Crystal	Space group	Functional	Remark	Result
SrS3 (strontium trisulfide)	Aea2	r2SCAN+rVV10	elastically unstable	crystal density 3.11 g/cc
La2NiO6Tl	P2_1/c	HSE06	-	calculated band gap E_g 1.55 eV
CoMn2O9Sr4	P1	r2SCAN+U	-	electron band mass 21.00 m_e
Co2GdSi2	I4/mmm	r2SCAN	-	mean atoms-in-molecules (AIM) charge on Gd 1.56 e; mean atoms-in-molecules (AIM) charge on Co -0.61 e; mean atoms-in-molecules (AIM) charge on Si -0.18 e
Heusler Ni2TiGa	Fm-3m	r2SCAN	-	CIELAB lightness L* 76; color coordinate a* -2; b* coordinate in CIELAB colour space 5; C* (CIELAB color) 5
InPd4Pt7	P-1	r2SCAN	-	saturation magnetization 0.17 T; spin polarisation P(E_F) -21 %
CoMgMn3O8	R-3m	HSE06	-	calculated E_g^dir 2.35 eV
Bi2IrO8Pt	P2/m	r2SCAN	-	EFG V_zz (Bi) 9.71 ×10²¹ V/m²; asymmetry parameter η of the Bi EFG tensor 0.63; absolute value of the nuclear quadrupole coupling constant of bismuth 99.0 MHz; maximum bismuth nuclear quadrupole resonance (NQR) frequency 16.0 MHz